First-principles data

## Cu3AsSe3S in R3m, no. 160, at 2 GPa
LDA results
density of electronic states g(E) within roughly 0.2 eV on either side of the Fermi level: 0.348 states/eV per atom

## cinnabar-phase cadmium telluride
PBEsol results
minimum optical phonon frequency ω_min at the Γ point (imaginary modes negative): 14.37 cm-1

## Y2Co2Ga in Immm, no. 71
PBEsol results
density of electronic states g(E) within roughly 0.4 eV on either side of the Fermi level: 0.915 states/eV per atom

## Ca2ScC3 in Immm, no. 71
MS1 results
heat of formation: 0.2 eV atom⁻¹

## Mn2Al2Ge in P-3m1
BEEF-vdW results
cell volume per atom: 15 Å3/atom

## Hf3TiC4 in Pm-3m, no. 221
PBEsol results
density of electronic states g(E) within roughly 0.2 eV on either side of the Fermi level: 0.136 states/eV per atom
Hill-averaged shear modulus G_H: 188.8 GPa
Hill-averaged Young's modulus: 452.2 GPa
elastic modulus C11: 534.2 GPa
elastic modulus C12: 107.0 GPa
elastic modulus C44: 173.8 GPa

## hafnia (HfO2) in Pca21, no. 29, -3% uniaxial strain along [010]
PBEsol results
minimum optical phonon frequency ω_min at the Γ point (imaginary modes negative): 127.9 cm-1
mean κ_lat (T = 300 K): 12.11 W m⁻¹ K⁻¹
isotropic average of the lattice thermal conductivity tensor at 300 K in the absence of isotopic disorder: 12.15 W m⁻¹ K⁻¹
experimental value: unstrained HfO2 (phase not stated): thermal conductivity 1.14 W/(m K) (298 to 698 K)

## CaPtTe in I41md, no. 109
r2SCAN results
remark: without LO-TO splitting
ω_max(Γ): 194 cm-1